GaN, tin incorporated on the gallium sublattice (SnGa); HSE06 (remark: this method missed its lab check); most positive thermodynamically stable charge state: 1 e; lowest stable defect charge state: 0.00 e
2H-WS2, tantalum interstitial defect (Ta_i); HSE06 (remark: a lower state may be missing; a further charge may be stable; this method missed its lab check); most positive thermodynamically stable charge state: 2 e
InAl7N8 (space group Cm), Hf on In's site, an ordered alloy; HSE06 (remark: a further charge may be stable; this method missed its lab check); most positive thermodynamically stable charge state: 1 e; lowest stable defect charge state: 0.00 e
β-Si3N4, arsenic incorporated on the silicon sublattice (AsSi); r²SCAN with HSE06 band edges (remark: a further charge may be stable; this method missed its lab check); most positive thermodynamically stable charge state: 1 e; lowest stable defect charge state: -3 e